Calculated properties

formula	symmetry	case	method	result	measured
MnCoGeSi11	P2_1	-	DFT (PBE)	largest spin moment on one atom 0.000 μB	-
hcp Ag	P63/mmc	-1% biaxial strain in the (0001) plane	r2SCAN meta-GGA	calculated band gap 0.00 eV	unstrained Ag (phase not stated): band gap = 0 eV (a metal, no gap)
MnFe2Co	Pmmm	-1.5% strain applied along the [100] axis	DFT (PBE)	lattice constant a 2.773 Å; lattice constant b 4.038 Å; lattice constant c 4.048 Å; density 8.263 g/cm³; mean distance to the nearest neighbour 2.449 Å; shortest distance from Mn to its first shell of neighbours 2.449 Å	-
MgAlCH	P4/mmm	-1.5% strain applied along the [110] axis	RPBE	volume 10.3 Å³/atom	-